Simulation summary

formula; space group; system; method; remark; result
B-doped layered hexagonal AlN (4.17% of cation sites, layers held flat); -; pinned to the wurtzite polymorph's (0001) surface mesh, biaxial in-plane strain of 0%, cation disorder from a single Al46B2N48 SQS; HSE06 on r2SCAN+rVV10 geometries; not checked against measurements; total energy difference with respect to the wurtzite-phase film 422.1 meV per formula unit
RhSi; P213; slip by [110] on (001), between atomic planes 1.43 Å apart; RPBE on r2SCAN geometries; not checked against measurements; unstable stacking fault energy γ_usf with relaxation only normal to the slip plane 1885 mJ/m²
amorphous InGaZnO4 with 6.9 OH per nm²; -; "S atom (in SH; bonded to H, and to Zn of the surface; accepting 2 H bonds from O, donating an H bond to O) of reacted H2S (split into SH (on Zn) and H (on O)), coverage 0.86 per nm²"; r2SCAN ΔSCF on r2SCAN+rVV10 geometries; "not checked against measurements; one small patch, and a learned potential made the glass; the surface is metastable, as it has a lower form; other products may be lower"; "ΔE_B(S 2p3/2) relative to S bound to 2 H in H2S(g) -3.64 eV; initial-state contribution to the sulfur 2p3/2 chemical shift from sulfur with 2 bonded hydrogen neighbours in H2S vapour -1.12 eV; final-state contribution to the S 2p3/2 core-level shift relative to S bonded to 2 H in gas-phase H2S -2.52 eV"
4H-SiC; P63mc; Be on C's site, on the quasi-cubic site of C, net spin 0 μB at charge +2 and 1 μB at charge +1, in a metastable form at charge +1; r2SCAN + one-dimensional multiphonon theory with HSE06 coupling; "it has rearranged away from the named sites; one charge is never the lowest (negative U); such values missed their lab check badly, and real capture can be far faster"; direct multiphonon hole capture cross-section at 300 K, charge state +1 3.4e-19 cm²
bare C54-TiSi2(001); -; "reaction Hf(NMe2)4 → Hf(NMe2)3* + NMe2* (Hf(NMe2)4 = tetrakis(dimethylamido)hafnium) at a full inhibitor layer of aniline (bound by aniline → C6H6N* + H*; 4.5 per nm²), 1.57 nm² cell, gas at 10 Pa"; transition-state theory on optB88-vdW//r2SCAN+rVV10; "not checked against measurements; from a constrained structure, not a true saddle; other bonds change too; the slab has a lower form; with estimated vibrations"; log10 of the forward rate constant from the adsorbed state (s⁻¹) at 250 °C -37.7
bond scission of adsorbed AlH3Cl that gives AlH2Cl* and H* on ruthenium (0001); -; -; r2SCAN+rVV10//rev-vdW-DF2; the same calculation in rev-vdW-DF2 missed its lab check; activation energy from the adsorbed reactant 0.09 eV
amorphous In-Ga-Zn oxide (In:Ga:Zn = 1:4:1); -; "Ga atom (bonded to 5 O; 3.57 Å from the defect) at an O vacancy (charge 0; the missing O was bonded to 3 Ga; nearest metals Ga at 1.6 Å, Ga at 1.7 Å, Ga at 2.4 Å, Ga at 2.8 Å and Ga at 3.2 Å)"; r2SCAN; "not checked against measurements; a learned potential made the glass; with the core hole its sign may differ"; "initial-state contribution to the Ga 1s binding energy shift from the average over Ga atoms in the defect-free film 0.10 eV; initial-state ΔBE(Ga 1s) vs. the same atom without the defect 0.02 eV"
tetragonal (P42/nmc) HfO2 with Y on 12.5% of the cation sites and compensating vacancies on 3.12% of the O sites; -; clamped to the polar phase's (111) plane at 0% biaxial strain, in its own lowest orientation, one quasi-random Hf28Y4O62 cell; r2SCAN; "not checked against measurements; the tetragonal cell is distorted, and is tetragonal only on average"; ⟨ε_∞⟩ 4.60